Calculated properties

Crystal & Space group & Case & Method & Result \\
\hline
Al2CoIr & - & thin film exposing the (110) face, around 8 Å in thickness & r²SCAN & density of states within about 0.2 eV of the Fermi level 0.550 states/eV per atom \\
MnP-type palladium monosilicide & - & (100) surface plane, 13.9-Å-thick slab & GGA-PBE & density of states within about 0.2 eV of the Fermi level 0.382 states/eV per atom \\
HfWN2 & P-6m2 & (11-20) surface, 7.3 Å film & LDA & density of states within about 0.2 eV of the Fermi level 0.294 states/eV per atom \\
titanium disilicide & - & thin film exposing the (001) face, ca. 7 Å thick, outermost silicon exchanged for tin & GGA-PBEsol & density of states within about 0.2 eV of the Fermi level 0.645 states/eV per atom \\
HfNbS4 & #10 & - & PBE+D3(BJ) & density of states within about 0.2 eV of the Fermi level 0.376 states/eV per atom; shear modulus (Hill average) 35.80 GPa; Young's modulus (Hill average) 85.36 GPa; Poisson's ratio (Hill average) 0.192 \\
CoRh & #166 & (11-20) surface plane, 7.8-Å-thick slab & GGA-PBEsol & density of states within about 0.2 eV of the Fermi level 1.445 states/eV per atom; spin polarisation near the Fermi level -24.64 %; largest spin moment on one atom 2.009 μB \\
CoNi2Si6 & #164 & (10-10) surface plane, 13.0-Å-thick slab & LDA & density of states within about 0.2 eV of the Fermi level 0.307 states/eV per atom \\
NiSb2Te4 & #166 & 2D sheet, 2-layer stack & rev-vdW-DF2 & density of states within about 0.2 eV of the Fermi level 0.675 states/eV per atom \\